rutile GeO2 in P42/mnm, Tc on Ge's site, in its lowest form at each charge
functional: hybrid DFT (HSE06)
remark: not checked against measurements
transition level ε(+/2+) measured from the VBM: 0.53 eV
shift per unit pressure of the (+2/+1) defect level measured from the valence band edge, E_T − E_V: -4 meV/GPa
pressure coefficient of the depth of the (+2/+1) charge transition level below the conduction band edge: 57 meV/GPa

Ga3AlP4 in P-43m, interstitial As, an ordered alloy
functional: G0W0 from r2SCAN + r2SCAN relaxation energies
remark: a lower state may be missing; the guest may have taken a host atom's site; not converged with the cell's size; not checked against measurements
transition level ε(-/+) measured from the VBM: 1.48 eV

indium(III) phosphide, Bi on the In site (Bi_In), most stable geometry for each charge state
functional: DFT (r2SCAN)
transition level ε(0/+) measured from the VBM: 0.49 eV
shift per unit pressure of the (+1/0) defect level measured from the valence band edge, E_T − E_V: 11 meV/GPa
pressure coefficient of the depth of the (+1/0) charge transition level below the conduction band edge: 74 meV/GPa

zirconium orthosilicate in I4₁/amd, tetragonal, Al–H defect pair (Al_Si–Hᵢ), most stable geometry for each charge state
functional: hybrid DFT (HSE06)
remark: not checked against measurements
transition level ε(0/+) measured from the VBM: 0.27 eV
shift per unit pressure of the (+1/0) defect level measured from the valence band edge, E_T − E_V: -3 meV/GPa
pressure coefficient of the depth of the (+1/0) charge transition level below the conduction band edge: 31 meV/GPa

Al7 B1 N8 in Cm, monoclinic, Sc on the Al site (Sc_Al), ordered compound, not a random alloy, Wyckoff site 4b, 4 × N at d_avg = 1.90 Å
functional: r2SCAN with HSE06 band edges
remark: less sure for a partly filled d or f shell; the host's gap may be too narrow
transition level ε(0/2+) measured from the VBM: 0.66 eV
transition level ε(0/2+) measured down from the CBM: 4.43 eV
transition level ε(-/0) measured from the VBM: 4.52 eV
transition level ε(-/0) measured down from the CBM: 0.57 eV

wurtzite beryllia in P6₃mc, hexagonal, F–F defect pair (F_O–F_O), most stable geometry for each charge state
functional: hybrid DFT (HSE06)
remark: the pair may not be bound; not checked against measurements
transition level ε(0/2+) measured from the VBM: 6.75 eV
shift per unit pressure of the (+2/0) defect level measured from the valence band edge, E_T − E_V: 10 meV/GPa
pressure coefficient of the depth of the (+2/0) charge transition level below the conduction band edge: 40 meV/GPa

gallium(III) nitride, F–vacancy defect pair (F_N–V_Ga), most stable geometry for each charge state
functional: DD-r2SCAN
remark: not checked against measurements
transition level ε(-/0) measured from the VBM: 1.85 eV
shift per unit pressure of the (0/-1) defect level measured from the valence band edge, E_T − E_V: -1 meV/GPa
pressure coefficient of the depth of the (0/-1) charge transition level below the conduction band edge: 38 meV/GPa

germanium, Sr on a lattice site (Sr_Ge)
functional: G0W0 from r2SCAN + r2SCAN relaxation energies
remark: an unsure finite-size correction; not converged with the cell's size; spin-orbit coupling matters here, and is left out; a charge may not be stable; not checked against measurements
transition level ε(-/0) measured from the VBM: 0.33 eV
transition level ε(2-/-) measured from the VBM: 0.43 eV

ordered In₀.₂₅Al₀.₇₅P in P-43m, cubic, Be on the In site (Be_In), alloy with an ordered atomic arrangement
functional: r2SCAN with HSE06 band edges + a hydrogenic model with r2SCAN's band mass
remark: the host's gap may be too narrow; this method missed its lab check
transition level ε(-/0) measured from the VBM: 0.14 eV
transition level ε(-/0) measured down from the CBM: 2.26 eV

α-calcium fluoride, Bi on the Ca site (Bi_Ca)
functional: hybrid DFT (HSE06)
remark: spin-orbit coupling matters here, and is left out; the host's gap may be too narrow
transition level ε(-/+) measured from the VBM: 7.11 eV
transition level ε(-/+) measured down from the CBM: 2.33 eV
transition level ε(2-/-) measured from the VBM: 7.53 eV
transition level ε(2-/-) measured down from the CBM: 1.92 eV
transition level ε(3-/2-) measured from the VBM: 8.10 eV
transition level ε(3-/2-) measured down from the CBM: 1.34 eV

B-Nb2O5 in C2/c, Ca on Nb's site
functional: DD-RSH-CAM
transition level ε(2-/-) measured from the VBM: 1.82 eV
transition level ε(2-/-) measured down from the CBM: 3.00 eV

ordered Hf₀.₅Zr₀.₅O₂ in Pc, monoclinic, La–Ti defect pair (La_Hf–Ti_Hf), ordered alloy, ground-state structure in each charge state
functional: hybrid DFT (HSE06)
remark: the pair may not be bound; not checked against measurements
transition level ε(2-/-) measured from the VBM: 4.03 eV
shift per unit pressure of the (-1/-2) defect level measured from the valence band edge, E_T − E_V: 17 meV/GPa
pressure coefficient of the depth of the (-1/-2) charge transition level below the conduction band edge: -6 meV/GPa

monoclinic ZrO2 in P21/c, Pt on Zr's site, net spin 0 μB at charge -2 and 1 μB at charge -3
functional: DFT (r2SCAN)
remark: one charge is never the lowest (negative U); one charge would lose its carrier to a band; this method missed its lab check
transition level ε(3-/2-) measured from the VBM: 4.23 eV
transition level ε(3-/2-) measured down from the CBM: -0.08 eV

Ge4Se3S in P-1, Sb on Ge's site, an ordered alloy, on the 2i site with 1 S + 2 Se neighbours at a mean 2.53 Å
functional: DD-RSH-CAM
remark: this method missed its lab check
transition level ε(-/+) measured from the VBM: 1.12 eV
transition level ε(-/+) measured down from the CBM: 0.29 eV

ordered In₀.₁₂₅Al₀.₈₇₅N in Cm, monoclinic, Pd on the In site (Pd_In), alloy with an ordered atomic arrangement
functional: DD-RSH-CAM
remark: less sure for a partly filled d or f shell; a charge may not be stable
transition level ε(3-/2-) measured from the VBM: 5.05 eV
transition level ε(3-/2-) measured down from the CBM: 0.16 eV

ordered In₀.₂₅Al₀.₇₅As in P-43m, cubic, H on the As site (H_As), alloy with an ordered atomic arrangement
functional: hybrid DFT (HSE06)
transition level ε(0/2+) measured from the VBM: 0.72 eV
transition level ε(0/2+) measured down from the CBM: 1.43 eV

ordered inverse spinel zinc orthostannate in P4₁22, tetragonal, Cu interstitial defect (Cuᵢ)
functional: hybrid DFT (HSE06)
remark: a lower state may be missing; less sure for a partly filled d or f shell; the host's gap may be too narrow; this method missed its lab check
transition level ε(+/2+) measured from the VBM: 1.90 eV
transition level ε(+/2+) measured down from the CBM: 1.41 eV

α-aluminum oxide, C–Ge defect pair (C_Al–Ge_Al), most stable geometry for each charge state
functional: hybrid DFT (HSE06)
remark: not checked against measurements
transition level ε(0/+) measured from the VBM: 4.75 eV
shift per unit pressure of the (+1/0) defect level measured from the valence band edge, E_T − E_V: 6 meV/GPa
pressure coefficient of the depth of the (+1/0) charge transition level below the conduction band edge: 45 meV/GPa

4H-silicon carbide, C–F defect pair (C_Si–Fᵢ), at the h site of Si, total magnetic moment 1 μ_B for q = 0 and 0 μ_B for q = -1, metastable configuration for q = -1
functional: hybrid DFT (HSE06)
remark: one charge is never the lowest (negative U); the pair isn't bound at some charges
transition level ε(-/0) measured from the VBM: 2.85 eV
transition level ε(-/0) measured down from the CBM: 0.29 eV

2H-MoTe2 in P63/mmc, interstitial Ni
functional: DD-RSH-CAM
remark: a lower state may be missing; less sure for a partly filled d or f shell; this method missed its lab check
transition level ε(+/2+) measured from the VBM: 0.59 eV
transition level ε(+/2+) measured down from the CBM: 0.55 eV

rutile magnesium fluoride, Se on the F site (Se_F)
functional: G0W0 from r2SCAN + r2SCAN relaxation energies
remark: an unsure finite-size correction; the host's gap may be too narrow; not converged with the cell's size; not checked against measurements
transition level ε(2+/3+) measured from the VBM: 4.39 eV

rhombohedral bismuth(III) telluride in R-3m, rhombohedral, vanadium on the Bi site
functional: hybrid DFT (HSE06)
remark: spin-orbit coupling matters here, and is left out; less sure for a partly filled d or f shell; this method missed its lab check
transition level ε(-/0) measured from the VBM: 0.16 eV
transition level ε(-/0) measured down from the CBM: 0.70 eV

gallium(III) phosphide, Sn on the P site (Sn_P), total magnetic moment 2 μB for q = +1 and 1 μB for q = 0
functional: hybrid DFT (HSE06)
remark: the spin is unsure
transition level ε(0/+) measured from the VBM: 0.23 eV
transition level ε(0/+) measured down from the CBM: 2.02 eV
experimental value: GaP (F-43m): defect level below the conduction band = 0.072 eV (for Sn, donor)

alpha-niobium dioxide, Li interstitial defect (Liᵢ)
functional: DD-RSH-CAM
remark: a lower state may be missing; a less sure level; may be too deep; may be too shallow; this method missed its lab check
transition level ε(0/+) measured from the VBM: 1.28 eV
transition level ε(0/+) measured down from the CBM: 0.24 eV

silicon, Ga–In defect pair (Ga_Si–In_Si), total magnetic moment 1 μB for q = -1 and 0 μB for q = -2
functional: hybrid DFT (HSE06)
remark: the pair isn't bound at some charges
transition level ε(2-/-) measured from the VBM: 1.10 eV
transition level ε(2-/-) measured down from the CBM: 0.04 eV

aluminum nitride, Mo on the Al site (Mo_Al), total magnetic moment 1 μB for q = +2 and 2 μB for q = +1
functional: HISS
remark: this method missed its lab check
transition level ε(+/2+) measured from the VBM: 1.86 eV
transition level ε(+/2+) measured down from the CBM: 4.76 eV

baddeleyite-type hafnia, W–H defect pair (W_Hf–Hᵢ), total magnetic moment 1 μB for q = -2 and 0 μB for q = -3
functional: hybrid DFT (HSE06)
transition level ε(3-/2-) measured from the VBM: 5.21 eV
transition level ε(3-/2-) measured down from the CBM: 0.51 eV

wurtzite ZnO in P63mc, Au on Zn's site, net spin 1 μB at charge 0 and 0 μB at charge -1
functional: hybrid DFT (HSE06)
transition level ε(-/0) measured from the VBM: 1.55 eV
transition level ε(-/0) measured down from the CBM: 0.99 eV
experimental value: ZnO (P63mc): defect level above the valence band = 450 meV (for Au, acceptor, approximate), defect level above the valence band = 450 meV (for Au, acceptor, on Zn site)

cubic boron arsenide, Sb on the B site (Sb_B), total magnetic moment 1 μB for q = +1 and 0 μB for q = 0
functional: DD-r2SCAN
transition level ε(0/+) measured from the VBM: 1.35 eV
transition level ε(0/+) measured down from the CBM: 0.53 eV

cadmium telluride, C on the Cd site (C_Cd)
functional: G0W0 from r2SCAN + r2SCAN+rVV10 relaxation energies
remark: spin-orbit coupling matters here, and is left out; a charge may not be stable; not converged with the cell's size; not checked against measurements
transition level ε(+/2+) measured from the VBM: 0.49 eV

beta-gallium(III) oxide, N–H defect pair (N_O–Hᵢ), oxygen site having 3 gallium neighbours, mean distance 1.87 Å, excess of spin-up over spin-down worth 1 μB at charge +1 and 0 μB at charge 0, charge 0 relaxed to a metastable form
functional: DD-r2SCAN
remark: one charge is never the lowest (negative U)
transition level ε(0/+) measured from the VBM: 3.48 eV
transition level ε(0/+) measured down from the CBM: 2.06 eV

ordered Mg₀.₇₅Cd₀.₂₅Te in P-43m, cubic, Cr on the Mg site (Cr_Mg), alloy with an ordered atomic arrangement
functional: DD-RSH-CAM
remark: spin-orbit coupling matters here, and is left out; less sure for a partly filled d or f shell; this method missed its lab check
transition level ε(-/0) measured from the VBM: 2.55 eV
transition level ε(-/0) measured down from the CBM: 0.81 eV